With r2SCAN, we obtain for Mo substituting for Co at the Σ11 (113)[1-10] symmetric tilt grain boundary in fluorite CoSi2 (most stable site, one solute atom per 0.94 nm²) a shortest Mo–Si interatomic distance involving the solute of 2.48 Å, a shortest Mo–Co interatomic distance involving the solute of 2.80 Å, a Hirshfeld-projected local moment on the Mo impurity atom of 0.00 Bohr magnetons and a Voronoi atomic volume of segregated Mo of 13.9 Å^3.